{"formula": "AgSc2AsSe2", "sg": "I-4m2, No. 119", "case": "+1% uniaxial strain along [100]", "xc": "DFT-HSE06", "calculated VBM–CBM gap [eV]": 1.92}
{"formula": "LiNa2CuO2", "sg": "I4/mmm, No. 139", "xc": "DFT-PBEsol", "Voigt–Reuss–Hill shear modulus [GPa]": 29.99, "VRH Young's modulus [GPa]": 75.47, "C11 [GPa]": 80.83, "C12 [GPa]": 20.88, "C13 [GPa]": 14.98}
{"formula": "Y2IrNi3", "sg": "R-3m, No. 166", "case": "on the lattice of Sc2IrNi3", "xc": "DFT-PBEsol", "ab-plane electron-phonon resistivity at 300 K [μΩ-cm]": 29.02, "c-axis resistivity due to electron-phonon scattering at 300 K [μΩ-cm]": 29.93, "total EPC strength λ": 0.411, "electronic mean free path ℓ at 300 K [nm]": 3.859}
{"formula": "CaZr2Pt3", "sg": "P4/mmm, No. 123", "xc": "DFT-r2SCAN", "calculated VBM–CBM gap [eV]": 0.00}
{"formula": "HfZr2WN4", "sg": "P2/m, No. 10", "xc": "DFT-r2SCAN", "ΔE_f [eV/atom]": -1.43}
{"formula": "yttrium scandate", "sg": "Imma, No. 74", "case": "at 10 GPa", "xc": "DFT-PBEsol", "lowest zone-center optical phonon frequency (negative if imaginary) [cm-1]": -120.9, "orientationally averaged electronic relative permittivity ε_r,∞": 4.799, "n_∞ (orientational average)": 2.191}
{"formula": "ZrHf2SSe5", "sg": "P3m1, No. 156", "xc": "rVV10", "effective mass of electrons [m0]": 0.49}
{"formula": "Al6WO12", "sg": "R-3", "case": "at 2 GPa", "xc": "DFT-r2SCAN", "volume per atom [Å3/atom]": 9.0}
{"formula": "Au4PdIn", "sg": "C2/m", "xc": "DFT-PBEsol", "remark": "without LO-TO splitting", "ω_max(Γ) [cm-1]": 166}
{"formula": "indium(I) selenide", "sg": "R-3m, No. 166", "xc": "DFT-r2SCAN", "lowest zone-center optical phonon frequency (negative if imaginary) [cm-1]": 47.20}
{"formula": "Ba3InO", "sg": "Pm-3m, No. 221", "xc": "DFT-PBEsol", "isotropic Poisson ratio (VRH)": 0.292, "longitudinal sound velocity v_l (polycrystalline) [km/s]": 3.246, "v_t (polycrystal) [km/s]": 1.758, "Debye temperature Θ_D from the average sound velocity [K]": 184.4}
{"formula": "Ti3Sn", "sg": "Cmcm, No. 63", "xc": "DFT-HSE06", "electronic density of states near the Fermi level (within about 0.4 eV) [states/eV per atom]": 0.669}
{"formula": "MgBe3S2Te2", "sg": "R3m, No. 160", "xc": "DFT-PBEsol", "remark": "doubtful", "static dielectric constant": 9.8}
{"formula": "Ti3Mo3PdAl", "sg": "R3, No. 146", "xc": "DFT-HSE06", "volume per atom [Å3/atom]": 15.4}
{"formula": "K2CaZnF6", "sg": "Fm-3m, No. 225", "xc": "DFT-PBEsol", "bulk modulus B_0 [GPa]": 65}
{"formula": "aluminum phosphide", "sg": "P42/mnm, No. 136", "experiment": "AlP (F-43m): band gap 2.45 eV (300 K)", "xc": "r2SCANh", "calculated VBM–CBM gap [eV]": 2.65}
{"formula": "BaSrGa2Al2", "sg": "P4mm", "xc": "SevenNet-0 (machine-learned potential)", "volume per atom [Å3/atom]": 27.5}
{"formula": "Mg2NbIn", "sg": "P4/mmm, No. 123", "xc": "DFT-HSE06", "C13 [GPa]": 42.80, "C33 [GPa]": 151.7, "C44 [GPa]": 64.70, "isotropic Poisson ratio (VRH)": 0.213, "longitudinal sound velocity v_l (polycrystalline) [km/s]": 5.491, "v_t (polycrystal) [km/s]": 3.315}
{"formula": "Nb2PtAu", "sg": "P4/mmm", "xc": "PET-OMat-S (machine-learned potential)", "C44 [GPa]": 119.6, "isotropic Poisson ratio (VRH)": 0.314, "longitudinal sound velocity v_l (polycrystalline) [km/s]": 4.659, "v_t (polycrystal) [km/s]": 2.426, "Debye temperature Θ_D from the average sound velocity [K]": 314.1}
{"formula": "TlGaF6", "sg": "R-3, No. 148", "xc": "DFT-PBEsol", "lowest zone-center optical phonon frequency (negative if imaginary) [cm-1]": 116.6, "orientationally averaged electronic relative permittivity ε_r,∞": 2.761, "n_∞ (orientational average)": 1.662, "optical anisotropy Δn (n_e − n_o)": 0.026}
{"formula": "Ti2InC", "sg": "P63/mmc, No. 194", "case": "+2.4% biaxial strain in the (10-10) plane", "xc": "DFT-PBEsol", "total EPC strength λ": 0.132, "electronic mean free path ℓ at 300 K [nm]": 16.84}
{"formula": "RbY2TlSe4", "sg": "P-6m2", "xc": "SCAN+rVV10", "ΔE_f [eV/atom]": -1.79}
{"formula": "Hf3Zr", "sg": "Pmm2, No. 25", "xc": "DFT-r2SCAN", "volume per atom [Å3/atom]": 22.6}
{"formula": "AgCuIn2Se4", "sg": "I-4, No. 82", "case": "at 4 GPa", "xc": "PET-MAD-S 1.6 (machine-learned potential)", "volume per atom [Å3/atom]": 24.6}